Calculated properties

PBEsol ΔSCF on r2SCAN geometries run on 4H-SiC in P63mc, N on C's site next to P on Si's site, 4H polytype, charge 0, on the C site with 4 Si at 1.88 to 1.90 Å and the Si site with 4 C at 1.88 to 1.89 Å, atom: P with 3 C at 1.80 to 1.81 Å and 3 Si at 2.50 to 2.52 Å, part of the defect (remark: such values missed their lab check, which had only other elements) finished: P 2p core-level shift with respect to P_Si in the +1 charge state = -2.00 eV